Simulation summary

compound  space group  system  functional  remark  result
Sn–N bond breaking by HF2⁻(aq) in the Sn(OH)3-NHSn(OH)3 cluster model of an oxidized Sn nitride surface  -  3 further explicit waters, etchant at 1 mol/L, a path on which the metal first binds the new group  ωB97M-V/C-PCM//B3LYP-D4  this method missed its lab check; includes the metal's uptake of water; the metal may hold too few waters; forms with a further bridge, which can be much lower, were left out  ΔG‡ of TS2 (Sn–F bond making with H transfer, 25 °C) measured from the separated reactants -114.3 kJ/mol; Gibbs free energy change at 25 °C from the separated reactants to the second intermediate, with the bond intact and a new non-water ligand on the metal center -174.7 kJ/mol
zb-AlN:Mg,Zr with Mg on 12.5% and Zr on 12.5% of cation sites  -  stress-free, one quasi-random Al36Mg6Zr6N48 cell  HSE06 on r2SCAN+rVV10 geometries  not checked against measurements  relative energy (wurtzite phase = 0) 123.3 meV per formula unit
zirconium silicate  I41/amd  Mn_{Si}  DD-RSH-CAM  this method missed its lab check  lowest value of q among the stable charge states -2 e
amorphous indium zinc oxide with an atomic In:Zn ratio of 1:2  -  H atom (of a hydroxyl; nearest O at 0.974 and 1.98 Å; its O has Zn at 2.04 Å (which has 4 O), In at 2.16 Å (6 O), Zn at 2.20 Å (5 O)) at interstitial H (charge +1; as a hydroxyl; nearest metals Zn at 2.4 Å, Zn at 2.5 Å, Zn at 2.5 Å, In at 2.6 Å and Zn at 2.6 Å)  DFT (r2SCAN)  such values missed their lab check, which had only other elements; a learned potential made the glass  quadrupolar coupling C_Q(²H) 0.270 MHz; electric field gradient asymmetry parameter 0.04
hydroxylated monoclinic HfO2(-111) surface with terminal and bridging OH densities of 2.3 and 2.3 nm⁻², respectively  -  reaction O-H* + MoOCl4 → O-MoOCl3* + HCl (first ligand exchange), 1.31 nm² cell  rev-vdW-DF2//r2SCAN+rVV10  not checked against measurements; a surface atom is also pulled from its site  energy change from the separated reactants to the separated products, at the energetically preferred site found -1.37 eV
bare Pd(111)  -  C atom (bonded to 3 H and N; one of 2 alike) of intact adsorbed SiMe3(NMe2), coverage 0.95 per nm²  RPBE ΔSCF on r2SCAN+rVV10 geometries  not checked against measurements  core-level C 1s binding-energy shift (relative to C bonded to 3 H and N in gaseous SiMe3(NMe2), after adding the adsorbate-free surface's work function) -0.88 eV
Si(111), with one H on each top Si atom  -  etch step (*Si)2SiI2 + I(g) → (*Si)SiI3 + *Si• (I• breaking the Si-Si back bond; once the site has reacted with 1 HI), 1.15 nm² cell  r2SCAN+rVV10  this method missed its lab check on barriers; a barrierless path may exist; a lower path may exist; its electronic state is in doubt; semilocal DFT tends to lower or remove radicals' barriers; the path was followed in a higher electronic state  activation energy from the adsorbed state 0.73 eV; transition-state energy relative to the final state, ETS − EFS 0.50 eV
cubic BN (F-43m) with Ge on 1.56% of the N sites (1.3×10²¹ cm⁻³)  -  periodic array of neutral dopants, at the undoped r2SCAN lattice, site symmetry 3m, no spin-orbit coupling  TASK on r2SCAN geometries  not checked against measurements; another form is close in energy, and other methods may prefer it  change in energy with doping of the lowest level split from the top of the valence band, for majority spin -0.186 eV; spectral weight of the lowest majority-spin VBM-derived level 84 %; majority-spin VB edge shift (doped − undoped), second-lowest split level 1.866 eV; spectral weight of the second-lowest VBM-derived level (majority spin) 8 %
glassy Ga2O3  -  O atom (neighbours Ga at 1.88 Å (which has 4 O), Ga at 1.91 Å (4 O), Ga at 2.20 Å (5 O), Ga at 2.20 Å (6 O); 3.96 Å from the defect) at an O vacancy holding one H (charge +1; as H on metal; the missing O was bonded to 3 Ga; nearest metals Ga at 1.8 Å, Ga at 2.1 Å, Ga at 2.4 Å, Ga at 3.2 Å and Ga at 3.5 Å)  HSE06 ΔSCF on r2SCAN geometries  not checked against measurements; a learned potential made the glass; without the cell's charged background, about 0.2 eV higher per unit of positive charge  O 1s XPS binding energy shift vs. the mean over O atoms in the defect-free film 0.41 eV
amorphous In-Ga oxide (In:Ga = 1:1)  -  O atom (bonded to 3 In; 2.64 Å from the defect) at an O vacancy holding one H (charge -1; as H on metal; the missing O was bonded to 4 In; nearest metals In at 2.0 Å, In at 2.1 Å, In at 2.3 Å, In at 2.4 Å and In at 3.8 Å)  HSE06 on r2SCAN geometries  such values missed their lab check; a learned potential made the glass; it may ionize in a larger cell; metals trap two of the electrons, and in HSE06 such forms are almost never as stable as charge +1  ¹⁷O C_Q 3.23 MHz
CH3CH2I* dissociation to CH3CHI* + H* on CH3/Ru(0001) with 5.9 CH3 species/nm²  -  1.02 nm² cell  optB88-vdW//rev-vdW-DF2  the same calculation in rev-vdW-DF2 missed its lab check on clean surfaces' barriers; the barrier may be too high, as the path starts above the reactants' lowest state; the clean surface's value is doubtful  ΔEa,app (covered − clean), with gas-phase reference states 1.17 eV
SiH3* + SiH* formation from SiH3SiH* on the (210) plane of HfSi with a terminating Si layer (unit cell edges b < c < a)  -  -  harmonic transition-state theory on optB88-vdW//rev-vdW-DF2  the same calculation in rev-vdW-DF2 missed its lab check on barriers  log10 of the reverse rate constant in s⁻¹ at 300 °C, per site at unit coverages 7.5
uncoated TiN(100) substrate  -  ordered monolayer of the sulfonic acid C4H10O3S (R-SO3H → RSO3* + ½ H2, R = butyl), 3.2 molecules per nm², 2 per cell  rev-vdW-DF2  this kind of calculation missed its lab check; such tilts were far too large  mean tilt angle θ of the tails relative to the surface normal 53.5 degrees
gaseous SnCl2(OH2)  -  name: aquadichlorotin  binary-encounter-Bethe (BEB) theory on G0W0 levels//ωB97X-D3(BJ)  not checked against measurements  electron energy at the ionization cross section maximum 66 eV
diffusion of the interstitial O along the coincidence interface of NiAl(110) with two sheets of graphene  -  matched at 9:20 surface cells, rotated by 30°, graphene strained by 0.8% and -1.2%  rev-vdW-DF2  the same calculation in r2SCAN missed its lab check; an idealized interface  migration energy along [001] 0.90 eV; migration energy along [1-10] 0.90 eV; excess migration barrier over bulk for the easiest direction 0.78 eV; migration barrier in the easiest direction minus the bulk's, plus the segregation energy -1.51 eV
the reaction H2* + Cl* → HCl* + H* on Co/Si-terminated CoSi(100) precovered with 8.5 Cl per nm²  -  1.17 nm² cell  r2SCAN+rVV10//rev-vdW-DF2  the same calculation in rev-vdW-DF2 missed its lab check on clean surfaces' barriers; the surface itself rearranges; the barrier may be too high, as the path starts above the reactants' lowest state; the slab's lower magnetic state isn't used  reverse barrier referenced to the products adsorbed separately 1.30 eV
baddeleyite (zirconia)  -  Pb_{Zr}, charge -1, spin 1/2, about C1 symmetry, nucleus: O with 3 Zr at 2.10 to 2.22 Å and 1 Pb at 2.43 Å, 2.43 Å from the atom with the most spin  PBEsol on HSE06 geometries  this charge is never the stable one  ¹⁷O hyperfine coupling (Axx + Ayy + Azz)/3 -29.9 MHz; uniaxial hyperfine constant b of the oxygen-17 nucleus (A∥ = a + 2b) -7.12 MHz; ¹⁷O quadrupole coupling constant -1.48 MHz; N↑ − N↓ in the atom's Voronoi cell 0.054 electrons
amorphous indium gallium oxide with an atomic In:Ga ratio of 1:2  -  108 O atoms, defect-free, quenched sample 3  DFT (r2SCAN)  such values missed their lab check; a learned potential made the glass  average absolute nuclear quadrupole coupling constant C_Q of ¹⁷O across all sites 4.30 MHz; average magnitude of C_Q(¹⁷O) for the 78 O atoms bonded to 3 metals 4.99 MHz; average magnitude of C_Q(¹⁷O) for the 30 O atoms bonded to 4 metals 2.51 MHz
SiO2/GaN(1-100) interface with a nearby nitrogen vacancy  -  0.5 Å into the GaN from interface 1, at a site bonded to 3 Ga + 1 Si, Fermi level at the VBM of GaN, against N2 molecules  HISS  one site in one model; includes a wider rearrangement of the stack; the carrier is trapped on other atoms nearby; not checked against measurements  defect formation energy in charge state 0 4.10 eV
amorphous In-Ga-Zn oxide (In:Ga:Zn = 2:1:3)  -  In atom (neighbours O at 2.07, 2.07, 2.12, 2.13 and 2.19 Å; nearest metal Zn at 2.92 Å; 2.51 Å from the defect) at interstitial H (charge +1; as a hydroxyl; nearest metals Ga at 2.5 Å, In at 2.5 Å, Ga at 2.8 Å, Zn at 2.9 Å and In at 2.9 Å)  r2SCAN ΔSCF  not checked against measurements; a learned potential made the glass; without the cell's charged background, about 0.2 eV higher per unit of positive charge  In 3d XPS binding energy shift vs. the mean over In atoms in the defect-free film 0.11 eV
4H-silicon carbide  -  Rh_{i}, 4H polytype, charge +2, spin 1/2, about Cs symmetry, nucleus: Si with 4 C at 1.85 to 1.94 Å, 2.65 Å from the atom with the most spin  DD-PBE0 on HSE06 geometries  the isotropic part lacks core polarization  Si-29 contact hyperfine constant -19.6 MHz; A_dip(²⁹Si) (A∥ = A_iso + 2A_dip) -1.58 MHz
metathesis reaction ScBr3 + SiCl4 → ScBr2Cl + SiBrCl3 in the gas phase  -  -  CCSD(T)//ωB97X-D3(BJ)  not checked against measurements  enthalpy change from reactants to products at 298 K 8.7 kJ/mol
MoBr4* + SiCl3* → MoBr3* + SiBrCl3* on the Si-terminated hexagonal MoSi2(10-11) surface  -  -  RPBE//rev-vdW-DF2  the surface itself rearranges  Ea relative to separately adsorbed reactants 1.78 eV
the reaction SiCl4* → SiCl3* + Cl* on Si-terminated Mo3Si(110) precovered with 16.3 O per nm²  -  1.35 nm² cell  rev-vdW-DF2  this method missed its lab check on clean surfaces' barriers; the surface itself rearranges; the layer rearranges into a lower form than its reference; the barrier may be too high, as the path starts above the reactants' lowest state; counts from the reactant's rearranged layer; the top may be too high, as its layer is in a higher form than the reactant's; the search may have missed a lower arrangement of the layer; may include a further rebuilding of the surface; the barrier may be too low, as DFT didn't follow the whole path; a lower path may have been missed  forward barrier Ea,fwd, referenced to the adsorbed reactant 1.55 eV
O interstitial near the amorphous Al2O3/amorphous In3GaZn2O8 interface  -  1.4 Å into the amorphous Al2O3 from interface 2, bonded to 1 Al + 2 O at charge +2, bonded to 3 Al + 1 In at charge -2  hybrid DFT (HSE06)  one site in one model; one charge is only metastable; the glass itself may hold the carrier; this method missed its lab check; includes rebonding  mass-weighted distortion ΔQ (+2/+1) 9.6 amu^½ Å
excess Li atom in non-crystalline Ru50Zr50  -  relaxed from the largest voids, mean over sites  RPBE on r2SCAN geometries  not checked against measurements; a learned potential made the glass  solution energy referenced to bulk Li 0.47 eV; E_sol(TS) of the lowest-barrier hop, ref. bulk Li 1.31 eV
tantalum nitride  P-62m  Os_{i} migration  optB86b-vdW on r2SCAN geometries  not checked against measurements; may not be converged with the cell's size  dissolution energy of Os at the rate-limiting saddle point (reference: bulk osmium) 11.12 eV
Cu  Fm-3m  ordered alloy with Al on 1 of 16 Cu sites, neutral Cu15Al cell of symmetry Im-3m  DFT (PBEsol)  -  mean a-axis lattice parameter in terms of the host cell 3.581 Å
silicon carbodiimide nitride  Aea2  Ti_{C}  hybrid DFT (HSE06)  less sure for a partly filled d or f shell; the host's gap may be too narrow; this method missed its lab check  E(0/+) - E_VBM 1.50 eV; E_CBM - E(0/+) 4.28 eV
zinc-blende BP  F-43m  H on P's site, charge -1, 1 unpaired electron, H relaxed off the site  DFT (r2SCAN)  -  shortest H–B distance among the neighbors of H and of its initial site 1.19 Å; H–B bond-stretching force constant (closest B atom among the neighbours of H and of its original site) 20.4 eV/Å²; distance r(H–B) for the 2nd to 3rd nearest of the B atoms adjacent to H or to its site before relaxation 2.55 Å; H–B stretching force constant for the 2nd to 3rd nearest B atoms among the neighbors of H and of its initial site 0.1 eV/Å²; shortest H–P distance among the neighbors of H and of its initial site 2.55 Å; H–P bond-stretching force constant (closest P atom among the neighbours of H and of its original site) 1.3 eV/Å²
RhSi  P213  B20 structure, in tension along [111], other stresses relaxed  DFT (r2SCAN)  -  elastic modulus E in the small-strain limit 270 GPa
Si–N scission reaction between F⁻ and a water-solvated silicon nitride cluster (SiF3-NHSiH3)  -  6 further explicit waters, etchant at 1 mol/L, associative path  LC-ωPBE-D3(BJ)/SMD//B3LYP-D4  this method missed its lab check; in ωB97M-V/SMD it lies below a neighboring minimum, so is no barrier from that side  ΔG(TS4) vs. separated reactants (2 H transfers, 25 °C) -17.9 kJ/mol